{"compound": "nitrogen trifluoride", "space_group": "P6₃mc, #186", "system": "(202̄3) facet", "method": "r2SCAN+rVV10", "surface energy [J/m²]": 0.09}
{"compound": "NbTiCrO₆", "space_group": "P3, #143", "system": "(101̄2) facet", "method": "r2SCAN meta-GGA", "surface energy [J/m²]": 1.28}
{"compound": "BeTe", "space_group": "P63mc", "system": "(11-22) surface", "method": "r2SCAN meta-GGA", "remark": "may be polar", "surface energy [J/m²]": 0.64}
{"compound": "WYBaRbO₆", "space_group": "P4₂/mmc, #131", "system": "(110) facet", "method": "r2SCAN meta-GGA", "surface energy [J/m²]": 1.02}
{"compound": "C14 WBe2", "space_group": "P63/mmc", "system": "(10-11) surface", "method": "r2SCAN meta-GGA", "surface energy [J/m²]": 3.65}
{"compound": "chalcopyrite-type zinc germanium phosphide", "system": "(213) facet", "method": "r2SCAN meta-GGA", "surface energy [J/m²]": 1.00}
{"compound": "GaLaBaO₄", "space_group": "P2₁2₁2₁, #19", "system": "(100) facet", "method": "r2SCAN meta-GGA", "surface energy [J/m²]": 1.08}
{"compound": "AuRbO₂", "space_group": "Pmmm, #47", "system": "(100) facet", "method": "r2SCAN meta-GGA", "remark": "may be polar", "surface energy [J/m²]": 0.96}
{"compound": "Ga3AsSe3", "space_group": "R3m", "system": "(01-12) surface", "method": "r2SCAN+rVV10", "remark": "may be polar", "surface energy [J/m²]": 0.70}
{"compound": "IrRhZr₂GeTe", "space_group": "Pmm2, #25", "system": "(001) facet", "method": "r2SCAN meta-GGA", "remark": "may be polar", "surface energy [J/m²]": 1.64}
{"compound": "Zr₁₃Mg₄O₃₀", "space_group": "P1̄, #2", "system": "(120) facet", "method": "r2SCAN meta-GGA", "surface energy [J/m²]": 1.15}
{"compound": "RhTi₃Hf₂Sb₃", "space_group": "P6₃/mcm, #193", "system": "(101̄1) facet", "method": "GGA-PBEsol", "surface energy [J/m²]": 1.41}
{"compound": "thionyl fluoride", "space_group": "P2₁/c, #14", "system": "(102) facet", "method": "r2SCAN+rVV10", "surface energy [J/m²]": 0.13}
{"compound": "NbSc₂C₂Se", "space_group": "P3̄m1, #164", "system": "(011̄2) facet", "method": "r2SCAN meta-GGA", "surface energy [J/m²]": 0.94}
{"compound": "Bi₂Ba₄O", "space_group": "I4mm, #107", "system": "(112) facet", "method": "r2SCAN+rVV10", "surface energy [J/m²]": 0.64}
{"compound": "Be₃Si₂O₇", "space_group": "P2₁, #4", "system": "(103) facet", "method": "r2SCAN meta-GGA", "surface energy [J/m²]": 0.77}
{"compound": "ordered In₀.₅Al₀.₅F₃", "space_group": "R3̄, #148", "system": "(21̄1̄6) facet", "method": "r2SCAN meta-GGA", "surface energy [J/m²]": 0.94}
{"compound": "Li₅SbO₅", "space_group": "C2/m, #12", "system": "(001) facet", "method": "r2SCAN meta-GGA", "surface energy [J/m²]": 0.81}
{"compound": "HgGe5Si2SbAs", "space_group": "P3m1", "system": "(0001) surface", "method": "r2SCAN meta-GGA", "surface energy [J/m²]": 0.04}
{"compound": "Ti₁₃ScN₁₆", "space_group": "P4/mmm, #123", "system": "(001) facet", "method": "r2SCAN meta-GGA", "surface energy [J/m²]": 1.32}
{"compound": "Be₂LiBO₄", "space_group": "I4̄, #82", "system": "(213) facet", "method": "r2SCAN meta-GGA", "surface energy [J/m²]": 1.44}
{"compound": "Ca₅Ge₂N₆", "space_group": "C2/m, #12", "system": "(201̄) facet", "method": "r2SCAN meta-GGA", "surface energy [J/m²]": 0.98}
{"compound": "Li4Ag2Te3", "space_group": "P-3m1", "system": "(0001) surface", "method": "r2SCAN+D4", "surface energy [J/m²]": 0.31}
{"compound": "SnLaF", "space_group": "P4/nmm, #129", "system": "(101) facet", "method": "r2SCAN meta-GGA", "surface energy [J/m²]": 0.40}